Crystal, Space group, Functional, Result
monoclinic Au2ZnAl, Cm, r²SCAN, unsigned quadrupole coupling constant (QCC) of Al 4.33 MHz; highest NQR transition frequency for Al 1.26 MHz
RbK3Na2Br6, C2/m, r²SCAN+rVV10, unsigned quadrupole coupling constant (QCC) of Na 0.355 MHz; highest NQR transition frequency for Na 0.183 MHz
C12H17BO4S, P-1, r²SCAN+rVV10, unsigned quadrupole coupling constant (QCC) of S 28.1 MHz; highest NQR transition frequency for S 15.1 MHz
orthorhombic Mn2Pt5Ga, Pbam, r²SCAN, unsigned quadrupole coupling constant (QCC) of Ga 19.6 MHz; highest NQR transition frequency for Ga 9.80 MHz
tetragonal MgCo4Sn6, I-42m, r²SCAN, unsigned quadrupole coupling constant (QCC) of Co 25.3 MHz; highest NQR transition frequency for Co 5.35 MHz
triclinic NaBrO2·3H2O, P-1, r²SCAN+rVV10, unsigned quadrupole coupling constant (QCC) of Br 795 MHz; highest NQR transition frequency for Br 407 MHz
orthorhombic Ca2Ga2Sn, Cmmm, r²SCAN, unsigned quadrupole coupling constant (QCC) of Ga 22.0 MHz; highest NQR transition frequency for Ga 12.3 MHz; tin electric field gradient (Vzz) -26.1 ×10²¹ V/m²; asymmetry parameter of the electric field gradient at Sn 0.12
tetragonal SrMg4Si2, P42/mnm, r²SCAN, unsigned quadrupole coupling constant (QCC) of Mg 3.58 MHz; highest NQR transition frequency for Mg 0.987 MHz; silicon electric field gradient (Vzz) 2.18 ×10²¹ V/m²; asymmetry parameter of the electric field gradient at Si 0.28
rhombohedral Zn3GaB6PO12, R3m, r²SCAN, unsigned quadrupole coupling constant (QCC) of Ga 44.7 MHz; highest NQR transition frequency for Ga 22.4 MHz; boron electric field gradient (Vzz) 0.37 ×10²¹ V/m²; asymmetry parameter of the electric field gradient at B 0.37; unsigned quadrupole coupling constant (QCC) of B 0.361 MHz; highest NQR transition frequency for B 0.184 MHz
trigonal LiTl2CrCl6, P-3m1, r²SCAN+U+rVV10, unsigned quadrupole coupling constant (QCC) of Cl 19.3 MHz; highest NQR transition frequency for Cl 9.70 MHz
monoclinic NbVSb4, Cm, r²SCAN, unsigned quadrupole coupling constant (QCC) of V 4.77 MHz; highest NQR transition frequency for V 1.02 MHz
Cs2SrThSe4, P2/m, r²SCAN+rVV10, unsigned quadrupole coupling constant (QCC) of Th 1329 MHz; highest NQR transition frequency for Th 357 MHz